Compound  Space group  System  Method  Remark  Ionization potential [eV]
Mo3S4SeTe  Cm  sheet, 2L  optB86b-vdW  doubtful  4.9
Al2TeSe  R3m  sheet, 2 layers  PBE+SOC  doubtful  4.8
SnGe2SeTe2  P3m1  (11-20) surface, d_slab = 8.3 Å  rSCAN  -  4.8
alpha-potassium hydrogen fluoride  -  (100) surface, d_slab = 5.5 Å  DFT (LDA)  -  8.9